optB88-vdW//rev-vdW-DF2 run on elementary step CCHOH* + * → CHC* + OH* on Ru(0001) (remark: the same calculation in rev-vdW-DF2 missed its lab check) finished: Ea from the adsorbed reactant = 0.65 eV
RPBE//rev-vdW-DF2 run on the reaction Zn(C2H5)2* → Zn(C2H5)* + C2H5* on Mo(110) (remark: the saddle has no imaginary mode on a rigid slab; it probably has a faster way to split; the top lies below the separated reactants or products) finished: Ea from the adsorbed reactant = -0.08 eV, transition-state energy relative to the gas-phase reactant = -0.53 eV